Simulation summary

r2SCAN predicts that the (210) facet of SnSi₇ [P4̄3m, cubic] has a specific surface energy of 1.31 J/m^2.

r2SCAN predicts that the (101̄3) facet of InPt₂Dy [P6₃/mmc, hexagonal] has a specific surface energy of 1.29 J/m^2.

r2SCAN+rVV10 gives the (100) facet of fcc calcium metal a specific surface energy of 0.55 J/m^2.

r2SCAN predicts that the (21̄5) facet of BeZn₇Hg₈S₁₆ [P1, triclinic] has a specific surface energy of 0.28 J/m^2.

r2SCAN predicts that the (110) facet of Zn₃Sc₃N [Fd3̄m, cubic] has a specific surface energy of 1.68 J/m^2.

r2SCAN gives the (131) facet of In₂PbK₂O₆ [C2/m, monoclinic] a specific surface energy of 0.63 J/m^2.

r2SCAN predicts that the (210) facet of Fe₈Mn [I4/mmm, tetragonal] has a specific surface energy of 2.51 J/m^2.

r2SCAN predicts that the (101̄1) facet of Ta₁₅PdAg₁₆O₄₈ [R3̄, rhombohedral] has a specific surface energy of 1.13 J/m^2.

r2SCAN+rVV10 predicts that the (001) facet of Nb₅S₂ [I4/mmm, tetragonal] has a specific surface energy of 0.36 J/m^2.

r2SCAN gives the (001) facet of Au₂BaP₄ [Fddd, orthorhombic] a specific surface energy of 0.45 J/m^2.

r2SCAN gives the (111̄) facet of Zr₃HfO₈ [P1, triclinic] a specific surface energy of 1.37 J/m^2.

r2SCAN+rVV10 gives the (101̄1) facet of InSmS₃ [R3c, rhombohedral] a specific surface energy of 0.76 J/m^2.